First-principles data

r2SCAN meta-GGA gives HfZr$_3$Ta$_2$N$_6$ (space group C2) (remark: doubtful: the cell and its end members may not have kept one structure) an energy of mixing from Hf2TaN3 and Zr2TaN3 in the Immm structure of -3.116 meV/atom.
DFT (PBEsol) predicts that HfZrTaN$_3$ (space group C2/c) (remark: doubtful: the cell and its end members may not have kept one structure) has an energy of mixing from Hf2TaN3 and Zr2TaN3 in the Immm structure of -1.396 meV/atom.